First-principles data

compound, symmetry, system, functional, result
tetragonal LaFeSi3, "I4mm, no. 107", -3% [110] uniaxial strain, PBEsol, "DOS within ~0.2 eV of E_F 0.444 states/eV per atom; strain-induced change in total energy 9.304 meV/atom; σ (uniaxial, tension positive) -6.115 GPa"
orthorhombic Cu2SnTe3, "Imm2, no. 44", P = 2 GPa, mBEEF, DOS within ~0.2 eV of E_F 0.087 states/eV per atom
NbCo2Ir, Fm-3m, on the lattice of NbCo2Al, LDA, DOS within ~0.2 eV of E_F 1.947 states/eV per atom; average band velocity magnitude at E_F 1.793 10⁵ m/s; spin polarisation of the electronic states near the Fermi level -64.04 %; largest on-site spin moment 0.727 μ_B
Pt3Al, Pm-3m, -2% biaxial strain in the (111) plane, r2SCAN, "DOS within ~0.2 eV of E_F 0.622 states/eV per atom; average band velocity magnitude at E_F 4.076 10⁵ m/s; average in-plane normal stress (+ tensile, − compressive) -10.39 GPa"
tetragonal Ru2PtAl3, "P4/mmm, no. 123", P = 10 GPa, r2SCAN, DOS within ~0.2 eV of E_F 0.407 states/eV per atom
tetragonal Al2RuCu2, "I4/mmm, no. 139", -, MS-PBEl, DOS within ~0.2 eV of E_F 0.271 states/eV per atom
tetragonal HfTaW2Ge2, "P4mm, no. 99", -, vdW-DF-cx, DOS within ~0.2 eV of E_F 0.677 states/eV per atom
tetragonal Pd8Te, "I4/mmm, no. 139", -, BEEF-vdW, DOS within ~0.2 eV of E_F 1.049 states/eV per atom
β-molybdenum digermanide, -, -1.2% (100) biaxial strain, WC, "DOS within ~0.2 eV of E_F 0.221 states/eV per atom; average band velocity magnitude at E_F 4.007 10⁵ m/s; strain-induced change in total energy 4.895 meV/atom; average in-plane normal stress (+ tensile, − compressive) -4.640 GPa"
tetragonal Sc2PtGa, "P4/mmm, no. 123", -, r2SCAN+rVV10, DOS within ~0.2 eV of E_F 0.400 states/eV per atom; average band velocity magnitude at E_F 5.629 10⁵ m/s
trigonal Pt2Pb3, "P-3m1, no. 164", using the Pt2In3 cell parameters, PBEsol, DOS within ~0.2 eV of E_F 0.423 states/eV per atom
cubic SrNbF6, "Fm-3m, no. 225", -3.6% [110] uniaxial strain, SCAN+rVV10, "DOS within ~0.2 eV of E_F 1.776 states/eV per atom; strain-induced change in total energy 1.344 meV/atom; σ (uniaxial, tension positive) -0.524 GPa"